Simulation summary

At the DFT (PBEsol) level, Li3Ag5O4 [C2/m] shows a ΔH_f of -0.7 eV per atom. At the DFT (PBE) level, Hf2Mo2C3 [No. 160] shows a ΔH_f of -0.4 eV per atom. At the PET-MAD-S 1.6 (machine-learned potential) level, ordered WS1.5Se0.5 [No. 8] (remark: doubtful: it includes the strain energy of another functional's geometry) shows a ΔH_f of -0.8 eV per atom. According to MACE-MPA-0 (machine-learned potential), LiAuB2C2 [No. 164] (remark: doubtful: it relaxed to a cell whose proportions differ from the given one's by over 8%) has a ΔH_f of 0.0 eV per atom. According to SCAN, AgSe3 [Im-3m] (remark: doubtful: it includes the strain energy of another functional's geometry) has a ΔH_f of 0.1 eV per atom. At the revPBE level, ordered Ga0.75Al0.25N [No. 8] (Cm ordering, 33% unlike pairs) (remark: doubtful: it includes the strain energy of another functional's geometry) shows a ΔH_f of -0.7 eV per atom. According to DFT (PBE), YH2F [No. 123] has a ΔH_f of -1.6 eV per atom. According to DFT (PBEsol), ordered CuIn0.5Al0.5O2 [No. 164] (remark: doubtful: it includes the strain energy of another functional's geometry) has a ΔH_f of -1.5 eV per atom. According to rSCAN, ordered Zr0.25Ti0.75Si0.5Ge0.5 [No. 47] (remark: doubtful: it includes the strain energy of another functional's geometry) has a ΔH_f of -0.5 eV per atom. According to DFT (PBE), MnCoGe [No. 194] has a ΔH_f of -0.2 eV per atom. At the PW91 level, Pd3Au3Sn2 [No. 166] (remark: doubtful: it includes the strain energy of another functional's geometry) shows a ΔH_f of -0.2 eV per atom. At the DFT (PBE) level, ReMoO6 [No. 123] (remark: doubtful: it includes the strain energy of another functional's geometry) shows a ΔH_f of -1.8 eV per atom. At the DFT (PBEsol) level, MnFe2Pd4Ni5 [No. 47] shows a ΔH_f of -0.1 eV per atom. According to revPBE, ordered Ge0.5Si2.5N4 [No. 82] has a ΔH_f of -0.8 eV per atom. According to DFT (PBEsol), CsRbCl2 [P4/mmm] has a ΔH_f of -2.0 eV per atom. At the rev-vdW-DF2 level, SnSi2O6 [No. 5] (remark: doubtful: it includes the strain energy of another functional's geometry) shows a ΔH_f of -2.4 eV per atom. At the rev-vdW-DF2 level, Ga2PBr [No. 187] shows a ΔH_f of -0.3 eV per atom. At the revTPSS level, Sn2HfNbO6 [P4/mmm] (remark: doubtful: it includes the strain energy of another functional's geometry) shows a ΔH_f of -2.1 eV per atom. According to DFT (LDA), SnMgO2 [No. 99] has a ΔH_f of -2.0 eV per atom. At the DFT (PBE) level, CsInSe [No. 63] (remark: doubtful: it includes the strain energy of another functional's geometry) shows a ΔH_f of -0.5 eV per atom. According to DFT (PBEsol), Li2SnWO6 [No. 146] (remark: doubtful: it includes the strain energy of another functional's geometry) has a ΔH_f of -2.1 eV per atom. According to DFT (PBEsol), BaSbPO2 [P4/mmm] has a ΔH_f of -1.1 eV per atom. At the r²SCAN+rVV10 level, C15 RbBi2 shows a ΔH_f of -0.4 eV per atom. According to DFT (PBE), PdCo3Si4 [No. 146] has a ΔH_f of -0.5 eV per atom. At the rev-vdW-DF2 level, VSnS2Se2 [No. 156] shows a ΔH_f of -0.6 eV per atom. At the DFT (PBEsol) level, SiZrCN [No. 123] shows a ΔH_f of -0.5 eV per atom. According to DFT (LDA), ordered Si0.5Ge0.5 [No. 194] has a ΔH_f of 0.3 eV per atom. At the DFT (PBEsol) level, ordered PbZr0.5Ti0.5O3 [No. 160] (remark: doubtful: it includes the strain energy of another functional's geometry) shows a ΔH_f of -2.4 eV per atom. According to DFT (r2SCAN), B1 vanadium carbide has a ΔH_f of -0.6 eV per atom. When it is measured, the formation enthalpy is -100.9 kJ/mol (298 K). At the DFT (PBEsol) level, ordered Hf0.5Ti0.5GeO4 [No. 21] shows a ΔH_f of -2.5 eV per atom. At the optB88-vdW level, RuCuAl4 [I422] shows a ΔH_f of -0.3 eV per atom. According to DFT (PBEsol), erniggliite (Tl2As2SnS6) has a ΔH_f of -0.3 eV per atom.